Compound  Space group  Case  Method  Lowest optical phonon frequency at Γ (imaginary shown as negative) [1/cm]
monoclinic TaAu5  C2/m, monoclinic  +1.5% biaxial strain in the (001) plane  DFT (r2SCAN)  36.81